{"formula": "Sr2ZrTiO6", "sg": "P4mm", "xc": "MACE-MPA-0+D3(BJ) (machine-learned potential)", "formation energy from the elements [eV/atom]": -3.39}
{"formula": "Pb2LaNbO6", "sg": "Pmm2", "xc": "DFT (PBE)", "atomic volume [A^3/atom]": 18.4}